r2SCAN meta-GGA predicts that monoclinic Cr2TiTe4 (Cm, No. 8) has a computed band gap of 0.0 eV.
r2SCAN meta-GGA predicts that hexagonal V4SiC3 (P63/mmc, No. 194) has a density of electronic states at εF of 0.71 per eV per atom.
r2SCAN meta-GGA gives tetragonal Mn8N (P42/mnm, No. 136) a product of resistivity and electron mean free path along the least favourable axis of 18.3 ×10⁻¹⁶ Ω m².
r2SCAN meta-GGA gives hexagonal YCo3GeB (P6/mmm, No. 191) a density of electronic states at εF of 0.32 per eV per atom.
r2SCAN meta-GGA gives orthorhombic LaAg6In6 (Immm, No. 71) a plasma frequency of 4.81 eV, a root-mean-square Fermi velocity of 8.28 ×10⁵ m/s, a ρ·λ of 18.4 ×10⁻¹⁶ Ω m², a minimum plasma frequency of 4.49 eV, an ωp,max of 5.34 eV and an electrical resistivity times electron mean free path (ρ·λ) for transport along the best axis of 15.0 ×10⁻¹⁶ Ω m².
r2SCAN+U gives orthorhombic Na2NpCl5 (Cmcm, No. 63) a nearest-neighbour bond length d(Np–Cl) of 2.69 Å and a nearest-neighbour bond length d(Na–Cl) of 2.75 Å.
r2SCAN meta-GGA predicts that hexagonal AcAgO2 (P63/mmc, No. 194) has a bulk elastic modulus of 90 GPa.
r2SCAN meta-GGA predicts that monoclinic Sc3Zr2Ni2 (C2/m, No. 12) has a C46 of 5.1 GPa.
r2SCAN+rVV10 gives monoclinic ThSe2Cl2 (C2/m, No. 12) a shear modulus of 10.4 GPa, a modulus of elasticity of 26.9 GPa, a Poisson's ratio ν of 0.29, a calculated density of 5.21 g/cm3, a bulk modulus of 18.4 GPa and a universal anisotropy index (5G_V/GR + KV/KR − 6) of 0.91.
r2SCAN+U gives trigonal TlMnNpCl6 (P-31c, No. 163) a V/N of 32 Å³/atom.
r2SCAN meta-GGA predicts that orthorhombic TaRhPt (Imm2, No. 44) has an occupation n_5d per Ta atom of 3.8, a DOS-weighted average of E − EF over occupied Ta 5d states of -3.01 eV, an occupation n_4d per Rh atom of 8.3, a DOS-weighted average of E − EF over occupied Rh 4d states of -2.62 eV, an occupation n_5d per Pt atom of 8.9 and a DOS-weighted average of E − EF over occupied Pt 5d states of -3.86 eV.
r2SCAN meta-GGA predicts that orthorhombic NbMoNi6 (Pmm2, No. 25) has an electric field gradient (EFG) Vzz at niobium nuclei of 3.60 ×10²¹ V/m², a ηQ(Nb) of 0.21, a Nb quadrupolar coupling magnitude of 27.8 MHz, a Nb NQR frequency ν_NQR (highest line) of 4.62 MHz, an electric field gradient (EFG) Vzz at molybdenum nuclei of -2.92 ×10²¹ V/m² and a ηQ(Mo) of 0.81.